Calculated properties

Within DFT-PBE, Ag3Cu3Sn2 [Pmm2] is found to have a longest Cu–X distance (X = first-shell neighbor) of 3.221 Å.